Simulation summary

Compound; Space group; System; Theory; Remark; Result; experiment
MgPb; Pmma; +3% biaxial strain in the (001) plane; GGA-PBEsol; -; calculated band gap E_g 0.00 eV; -
La2In; P63/mmc; +3% biaxial strain in the (0001) plane, other dimensions held; MACE-MPA-0 (machine-learned potential); -; "strain energy E_s 16.06 meV/atom; average in-plane normal stress (+ tensile, − compressive) 2.396 GPa"; -
TiSnS4; -; isolated sheet, on the lattice of ZrSnS4; HSEsol; -; EA 6.32 eV; -
Sn4S5Se3; Cm, no. 8; -; LDA; doubtful; hole effective mass (harmonic mean over directions) 0.649 m0; -
Au2NiSn; Fm-3m, no. 225; -; GGA-PBEsol; -; softest optical mode frequency at q = 0 (negative if unstable) 91.82 cm-1; -
YScSb4; Amm2, no. 38; at 1 GPa; GGA-PBE; -; "maximum distance from Sb to its first-shell neighbors 3.762 angstrom; dilatation ΔV/V -1.679 %"; -
WZ indium(III) arsenide; -; -; GGA-PBEsol; doubtful; "stiffness matrix element C44 20.64 GPa; Poisson's ratio ν_H in the Hill approximation 0.310; estimated Vickers hardness (empirical correlation) 3.644 GPa; longitudinal wave velocity of the polycrystalline aggregate 3.966 km/s; transverse elastic wave velocity in the polycrystal 2.080 km/s; Debye temperature derived from elastic moduli 227.4 K"; "InAs (F-43m): Poisson's ratio = 0.3, longitudinal speed of sound = 4.35 km/s, transverse speed of sound = 2.35 km/s; InAs (sphalerite, F-43m): Vickers hardness = 3.3 GPa, Debye temperature = 249 K"
VCrCl6; -; isolated sheet, +1.5% biaxial strain in its plane; GGA-PBEsol; -; magnetic moment per atom 0.62 Bohr magnetons per atom; -
Ga2AlP3; I-4m2, no. 119; -2.4% biaxial strain in the (001) plane; GGA-PBE; -; V/N 20.3 Å³/atom; -
ScGaN2; P-4m2; -; SevenNet-l3i5 (machine-learned potential); without LO-TO splitting; top zone-centre optical mode 614 cm-1; -
NaAuC2N2; R-3, no. 148; -; r²SCAN+D4; -; electron effective mass 0.24 m0; -
Sr3CdF8; Pm-3m, no. 221; -; HSE06@PBE; -; calculated lowest direct band-gap energy E_dir 6.959 eV; -
CsCl-type ruthenium monosilicide; Pm-3m, no. 221; -4.5% uniaxial strain along [001], other dimensions held; WC; doubtful; D(E) averaged from about 0.2 eV below to about 0.2 eV above E_F 0.112 states/eV per atom; -
InGa2AlO6; R3, no. 146; -; HSE06; -; calculated lowest direct band-gap energy E_dir 4.626 eV; -
cubic Laves phase CaPd2; -; -; GGA-PBEsol; -; D(E) averaged from about 0.2 eV below to about 0.2 eV above E_F 0.577 states/eV per atom; -
B1 vanadium monocarbide; -; -; AM05; -; "D(E) averaged from about 0.2 eV below to about 0.2 eV above E_F 0.538 states/eV per atom; avg. Fermi velocity v_F 4.889 10⁵ m/s; Hill-averaged shear modulus G_H 225.1 GPa; modulus of elasticity (Hill average) 548.7 GPa; stiffness matrix element C11 696.5 GPa; stiffness matrix element C12 139.7 GPa"; shear modulus = 159 GPa, Young's modulus = 422 GPa